Calculated properties

| crystal | symmetry | case | functional | result |
|---|---|---|---|---|
| thortveitite-type In2Ge2O7 | C2/m | Si_Ge, 1 in every 6 substituted | r²SCAN+D3(BJ)-ATM | substitutional energy -3.65 eV |
| RhYGe(110) surface | Pnma | film 5.4 angstroms in thickness | r²SCAN+SOC | WF 3.51 eV |
| Al3AgMn2 | P4/mmm | - | GGA-PBEsol | average volume per atom 13.7 Å^3/atom |
| CuPd2Zr(100) surface | Pmmn | film 9.1 angstroms in thickness | r²SCAN | γ_surf 1.68 J m⁻² |
| tetragonal YSi2 | - | La_Y, 1 in every 10 substituted | r²SCAN | unit cell dimension a 4.033 Å; c-axis lattice parameter 14.33 Å; average distance from the dopant site to its 12 nearest neighbors 3.139 Å; volume change per atom 1.315 % |
| SnIn2Cd2Sr8Si3 | Fmm2 | - | r²SCAN | excess enthalpy over a mechanical mixture of Pmm2 Sr4CdInSi2 and Pmm2 Sr4CdInSn2 6.184 meV atom⁻¹ |
| Bi2Sr2Ba2S | I4/mmm | - | SOGGA | hole conductivity effective mass (directional harmonic mean) 0.381 m_e |
| Zn2MgS3 | P63mc | Cl_S (next to 3 Mg and 1 Zn), with 4.17% chlorine | r²SCAN | calculated largest gap near EF 2.752 eV; calculated energy separation between the highest filled and lowest empty states 0.000 eV |
| Y5Pd4In | P4/mmm | (110) surface, 4.9 Å film | HSE06 | WF 3.00 eV |
| La3GeS2 | Immm | - | r²SCAN+SOC | formation energy from the elements -2.02 eV atom⁻¹ |
| Mo3Ta4 | I4/mmm | Zr_Ta (14-fold site), 1 in every 20 substituted | N12 | DOS near EF (about ±0.4 eV) 0.964 states/eV per atom |
| RuLiO3 | P21/m | - | GGA-PBEsol | modulus of rigidity (Hill average) 26.54 GPa; modulus of elasticity (Hill average) 69.60 GPa; ν_VRH 0.311; polycrystalline longitudinal sound velocity 4.645 km/s; S-wave velocity of the polycrystalline material 2.432 km/s; Debye temperature derived from elastic moduli 358.4 K |